Calculations on CsSrI3 (space group Cmcm, #63) with r²SCAN+rVV10 yield a calculated band gap of 4.18 eV.
Calculations on CrThO4(IO3)2 (space group P2_12_12_1, #19) with HSE06 hybrid DFT yield a calculated band gap of 3.96 eV.
Calculations on ZnIrCl6 (space group C2, #5) with HSE06 hybrid DFT yield a calculated band gap of 0.47 eV.
With HSE06 hybrid DFT, we obtain for Na4MnCl6F (space group I-4m2, #119) a calculated band gap of 1.60 eV.
Calculations on Ti2Mn2IrPtAl2 (space group P-4m2) with r2SCAN meta-GGA yield a calculated band gap of 0.00 eV.
With HSE06 hybrid DFT, we obtain for Sr2CaScSe4 (space group P2/m, #10) a calculated band gap of 0.00 eV.
With r2SCAN meta-GGA, we obtain for Ti2RhIrSb2 (space group Pm, #6) a calculated band gap of 1.00 eV.
Calculations on PbCuAs2O7 (space group P2_1/c, #14) with HSE06 hybrid DFT yield a calculated band gap of 3.91 eV.
Calculations on LaMn5Ge3 (space group Cmcm, #63) with r2SCAN meta-GGA yield a calculated band gap of 0.00 eV.
Calculations on Cu2ZrTeS2 (space group C2/m, #12) with HSE06 hybrid DFT yield a calculated band gap of 0.67 eV.
With HSE06 hybrid DFT, we obtain for C10H10O4 (space group P-1) a calculated band gap of 5.97 eV.
With r2SCAN meta-GGA, we obtain for SrCo2Si2 (space group Fddd) a calculated band gap of 0.00 eV.
With HSE06 hybrid DFT, we obtain for PtBr4 (space group P2/c, #13) a calculated band gap of 1.81 eV.
With HSE06 hybrid DFT, we obtain for Ge2VF8 (space group P-1, #2) a calculated band gap of 2.59 eV.
Calculations on Ge2S5 (space group P-1, #2) with HSE06 hybrid DFT yield a calculated band gap of 2.98 eV.
With r²SCAN+rVV10, we obtain for CsLi2PuBr6 (space group R3, #146) a calculated band gap of 1.06 eV.
With HSE06 hybrid DFT, we obtain for LiAg2SbSe4 (space group I-4, #82) a calculated band gap of 1.17 eV.
With HSE06 hybrid DFT, we obtain for C9H12N2O5 (space group P21) a calculated band gap of 5.34 eV.
Calculations on Sc5Ir2Sn4 (space group Pbam, #55) with r2SCAN meta-GGA yield a calculated band gap of 0.00 eV.
Calculations on ordered In0.75Al0.25Te (space group Pmn2_1, #31) with HSE06 hybrid DFT yield a calculated band gap of 0.00 eV.
With HSE06 hybrid DFT, we obtain for LaTi4Se8 (space group R-3m, #166) a calculated band gap of 0.65 eV.
With HSE06 hybrid DFT, we obtain for C5H8ClN3 (space group C2/m, #12) a calculated band gap of 3.72 eV.
Calculations on ordered Rb0.5Na0.5F (space group P4/nmm, #129) with HSE06 hybrid DFT yield a calculated band gap of 7.75 eV.
Calculations on Fr2NaAl3F12 (space group R-3m, #166) with HSE06 hybrid DFT yield a calculated band gap of 9.09 eV.
Calculations on CsRbGeTeS2 (space group C2/m, #12) with r²SCAN+rVV10 yield a calculated band gap of 1.90 eV.
Calculations on spinel MgSc2Te4 with HSE06 hybrid DFT yield a calculated band gap of 1.13 eV.
With HSE06 hybrid DFT, we obtain for Ba2FeO4 (space group I4/mmm, #139) a calculated band gap of 0.00 eV.
Calculations on PbCo2(HPO4)(PO4)(OH)·H2O (space group P21/m) with HSE06 hybrid DFT yield a calculated band gap of 4.78 eV.
With HSE06 hybrid DFT, we obtain for PbCdOF2 (space group Cmcm, #63) a calculated band gap of 3.17 eV.
Calculations on Ca2TiVO6 (space group P21/c) with HSE06 hybrid DFT yield a calculated band gap of 2.09 eV.
With HSE06 hybrid DFT, we obtain for CH8AsN3O4 (space group P21/c) a calculated band gap of 5.74 eV.
With HSE06 hybrid DFT, we obtain for Li2CeNpS4 (space group P2/m) a calculated band gap of 1.42 eV.